DFT results

When ScCuGa2 (Cmcm) is calculated with BEEF-vdW, the formation enthalpy is -0.44 eV per atom.
We ran DFT (r2SCAN) on Li2CaPbCl6 (R3) (under uniaxial strain of +1.5% in the [0001] direction) and found that its CBM effective mass is 1.12 mₑ.